Calculated properties

When Ti4Nb4C5 (Cm) (+1.2% biaxial strain in the (001) plane) is calculated with PBEsol, the density of states within about 0.4 eV of the Fermi level is 0.480 states/eV per atom, the energy relative to the unstrained cell is 4.001 meV/atom and the mean in-plane stress, positive in tension is 4.273 GPa.

We ran PBEsol on cubic TiTaRu₂ (Fm3̄m, #225) (on the lattice of TiTaMo2) (remark: doubtful) and found that its density of states within about 0.2 eV of the Fermi level is 0.988 states/eV per atom.